Compound; Space group; Functional; Magnetization M [Bohr magnetons per atom]
NiPd6Au2; Fmmm; r²SCAN; 0.25
Sc12Ni6Ag; Im-3; r²SCAN; 0.18
CrFe3Al2; Cmmm; r²SCAN; 0.00
Fe2Pt8Au; C2/m; r²SCAN; 0.85
Zr3Ni2Cu4; P-62m; r²SCAN; 0.00
EuMnTeO6; P312; r²SCAN+U; 1.11
CeZn; Pm-3m; r²SCAN; 0.00
Cs2TlUCl6; Pmmn; r²SCAN+U; 0.30
MoFeRh14; P4/mmm; r²SCAN; 0.00
Sc3MnNi2; P4/mmm; r²SCAN; 0.00
LiAgCo2F8; Cmmm; r²SCAN+U; 0.00
VCoP2; Pmc21; r²SCAN; 0.00